{"formula": "AlS3Y(110) slab", "sg": "Pnma, No. 62", "xc": "r2SCAN+rVV10", "specific surface energy [J/m^2]": 0.94}
{"formula": "NbPtGe", "sg": "Pnma", "case": "(111) surface", "xc": "r²SCAN", "remark": "perhaps lowered by a distortion", "specific surface energy [J/m^2]": 1.55}
{"formula": "VRuB4", "sg": "Pmmn", "case": "(101) surface", "xc": "r²SCAN", "specific surface energy [J/m^2]": 2.68}
{"formula": "CoFe2Te3(031) slab", "sg": "Imm2, No. 44", "xc": "r²SCAN", "specific surface energy [J/m^2]": 0.15}
{"formula": "Ag2Cs3(11-4) slab", "sg": "C2/m, No. 12", "xc": "PBEsol", "specific surface energy [J/m^2]": 0.15}
{"formula": "HgNiO3(2-1-16) slab", "sg": "R-3, No. 148", "case": "spin-restricted", "xc": "r2SCAN+U", "specific surface energy [J/m^2]": 1.53}
{"formula": "GaLiMg(001) slab", "sg": "Pnma, No. 62", "xc": "r²SCAN", "specific surface energy [J/m^2]": 0.55}
{"formula": "Pd2InSn", "sg": "Fm-3m", "case": "(331) surface", "xc": "r²SCAN", "specific surface energy [J/m^2]": 0.71}
{"formula": "P2ReTa(10-11) slab", "sg": "P-6m2, No. 187", "xc": "r²SCAN", "specific surface energy [J/m^2]": 1.69}
{"formula": "hafnium trifluoride(211) slab", "sg": "Pm-3m, No. 221", "xc": "r2SCAN+rVV10", "specific surface energy [J/m^2]": 0.53}
{"formula": "Au2SiTe3(110) slab", "sg": "Cc, No. 9", "xc": "r2SCAN+rVV10", "specific surface energy [J/m^2]": 0.37}
{"formula": "GaSbTe(0001) slab", "sg": "R-3m, No. 166", "xc": "r2SCAN+rVV10", "specific surface energy [J/m^2]": 0.13}
{"formula": "MgCu6Ga6", "sg": "Immm", "case": "(001) surface", "xc": "r²SCAN", "specific surface energy [J/m^2]": 0.97}
{"formula": "Lu3Ga2Al3O12", "sg": "Ia-3d", "case": "(100) surface", "xc": "r²SCAN", "specific surface energy [J/m^2]": 1.74}
{"formula": "hafnium monoboride(0001) slab", "sg": "R-3m, No. 166", "xc": "r²SCAN", "specific surface energy [J/m^2]": 2.01}
{"formula": "AlGeN3Zn(031) slab", "sg": "C222, No. 21", "xc": "r²SCAN", "specific surface energy [J/m^2]": 2.12}
{"formula": "BiCoTe", "sg": "P213", "case": "(100) surface, no spin", "xc": "r2SCAN+rVV10", "remark": "may be polar", "specific surface energy [J/m^2]": 0.95}
{"formula": "LiLuO2(001) slab", "sg": "I4_1/amd, No. 141", "xc": "r²SCAN", "specific surface energy [J/m^2]": 0.88}
{"formula": "Nd5Bi3", "sg": "P63/mcm", "case": "(11-22) surface", "xc": "r2SCAN+rVV10", "specific surface energy [J/m^2]": 1.04}
{"formula": "PbHgS", "sg": "P21/m", "case": "(100) surface", "xc": "r2SCAN+rVV10", "specific surface energy [J/m^2]": 0.29}
{"formula": "Cu3Ge5P6", "sg": "I-43m", "case": "(110) surface", "xc": "r2SCAN+rVV10", "remark": "may be polar", "specific surface energy [J/m^2]": 1.13}
{"formula": "AlLuO6Te(2-1-12) slab", "sg": "P312, No. 149", "xc": "r²SCAN", "specific surface energy [J/m^2]": 1.54}
{"formula": "ruthenium tetraphosphide(110) slab", "sg": "C2/c, No. 15", "xc": "r²SCAN", "remark": "may be polar", "specific surface energy [J/m^2]": 1.38}
{"formula": "Cu2HgSiTe4(001) slab", "sg": "I-4, No. 82", "xc": "r²SCAN", "remark": "may be polar", "specific surface energy [J/m^2]": 0.42}
{"formula": "Cu3Sn2Si3P6", "sg": "I-43m", "case": "(211) surface", "xc": "r²SCAN", "remark": "may be polar", "specific surface energy [J/m^2]": 0.90}
{"formula": "TiW3(01-18) slab", "sg": "R-3m, No. 166", "xc": "r²SCAN", "specific surface energy [J/m^2]": 3.04}
{"formula": "stannite-type CuGaS4Zn2(110) slab", "xc": "r²SCAN", "specific surface energy [J/m^2]": 0.56}
{"formula": "O3-sodium cobalt oxide(10-14) slab", "case": "spin-restricted", "xc": "r2SCAN+U", "specific surface energy [J/m^2]": 1.16}
{"formula": "Be14CoLiPd2(02-21) slab", "sg": "P3m1, No. 156", "case": "spin-restricted", "xc": "r²SCAN", "specific surface energy [J/m^2]": 2.27}
{"formula": "N2SZr2(01-11) slab", "sg": "P-3m1, No. 164", "xc": "r²SCAN", "specific surface energy [J/m^2]": 1.07}
{"formula": "AgCuHgSnTe4(112) slab", "sg": "I-4, No. 82", "xc": "r2SCAN+rVV10", "specific surface energy [J/m^2]": 0.44}
{"formula": "La4Te3I2", "sg": "P-3m1", "case": "(0001) surface", "xc": "r2SCAN+rVV10", "specific surface energy [J/m^2]": 0.11}